Calculated properties

Calculations on the reaction HfCl4 → HfCl3* + Cl* at a full inhibitor layer of aniline (bound by aniline → C6H6N* + ½ H2; 3.5 per nm²) on W(110)-(2×1)-O (0.5 ML, threefold hollow sites) (cell footprint 1.70 nm², gas pressure set to 10 Pa) with transition-state theory on rev-vdW-DF2//r²SCAN+rVV10 (remark: not checked against measurements; the top may be a constrained point on the way into the layer; with estimated vibrations) yield a log10 of the rate constant of the reaction from the adsorbed state in s⁻¹ (250 °C) of -3.2.
Calculations on the reaction Mo(CO)6 → Mo(CO)5* + CO* at a full inhibitor layer of acetylacetone (enol) (bound by Hacac → C5H7O2* + ½ H2; 3.4 per nm²), less one molecule per cell, on bare TiN(100) surface (cell footprint 1.78 nm², gas pressure set to 10 Pa) with transition-state theory on r²SCAN+rVV10 (remark: not checked against measurements; the top may be a constrained point on the way into the layer; with estimated vibrations) yield a Arrhenius activation energy of the reaction from the adsorbed state (250 °C) of 0.15 eV, a log10 of the prefactor of the reaction from the adsorbed state in s⁻¹ (250 °C) of 10.6, a log10 of the rate constant of the reaction from the adsorbed state in s⁻¹ (250 °C) of 9.2, a log10 of the reverse rate constant in s⁻¹ (250 °C) of 11.7 and a log10 of the forward rate per site in s⁻¹, ignoring the reverse reaction (250 °C) of -0.1.
With transition-state theory on r²SCAN+rVV10, we obtain for RuO4 adsorbed on monoclinic HfO2(-111) chlorinated to 2.3 Cl/nm² at terminal sites and 6.9 Cl/nm² at bridging sites (surface cell area 1.31 nm²) (remark: not checked against measurements; includes the strain of a crowded layer) a Arrhenius activation energy of molecular desorption (250 °C) of 0.26 eV, a log10 of the prefactor of molecular desorption in s⁻¹ (250 °C) of 15.0, a log10 of the rate constant of molecular desorption in s⁻¹ (150 °C) of 11.9, a log10 of the rate constant of molecular desorption in s⁻¹ (250 °C) of 12.5, a log10 of the rate constant of molecular desorption in s⁻¹ (350 °C) of 12.9 and a log10 of the rate constant of molecular desorption in s⁻¹ (450 °C) of 13.2.
With rev-vdW-DF2//r²SCAN+rVV10, we obtain for the reaction C3H8ClSi* + H2O → SiMe3Cl + OH* at a full inhibitor layer of chlorotrimethylsilane (bound by SiMe3Cl → SiC3H8Cl* + ½ H2; 2.5 per nm²) on bare Ru(0001) (1.57 nm² cell) (remark: r2SCAN+rVV10 missed its lab check on layers' densities and losses; a barrierless path may exist; a higher saddle may lie on the way; includes a rearrangement of the surface; other bonds change too; some of the layer's molecules broke further as it was packed) an activation barrier (from the adsorbed state) of 0.42 eV.
Calculations on the reaction O-[C10H23Si]* + MoCl5 → O-MoCl4* + [C10H23Si]Cl at a full inhibitor layer of (dimethylamino)dimethyl(octyl)silane (bound by SiMe2(nOct)(NMe2) + H* → SiC10H23* + C2H7N; 2.8 per nm²), less one molecule per cell, on a-SiO2 (4.1 OH/nm²) (surface cell area 1.45 nm²) with r²SCAN+rVV10 (remark: one patch of a glass that a learned potential made; the reference layer relaxed to a lower form; the slab has a lower form) yield a reacting Si-Cl distance at the transition state of 2.64 Å, a reacting Mo-O distance at the transition state of 2.29 Å, a reacting Si-O distance at the transition state of 1.97 Å and a reacting Mo-Cl distance at the transition state of 2.35 Å.
With transition-state theory on optB88-vdW//r²SCAN+rVV10, we obtain for the reaction Ru(tmm)(CO)3 → Ru(tmm)(CO)2* + CO* (Ru(tmm)(CO)3 = tricarbonyl(trimethylenemethane)ruthenium) on Cu(100) (clean surface) (cell footprint 1.01 nm², gas pressure set to 10 Pa) (remark: r2SCAN+rVV10 missed its lab check on sticking probabilities; a higher saddle may lie on the way) a log10 of the reverse rate constant in s⁻¹ (250 °C) of 2.5.
With transition-state theory on rev-vdW-DF2//r²SCAN+rVV10, we obtain for (cyclopentadienyl)tris(dimethylamido)hafnium adsorbed on β-Si3N4(0001) with 6.0 Si-H and 6.0 NH per nm² (1.50 nm² cell, gas at 10 Pa) (remark: not checked against measurements) a log10 of the equilibrium fractional coverage by the intact molecule, ignoring reactions (250 °C) of -9.1.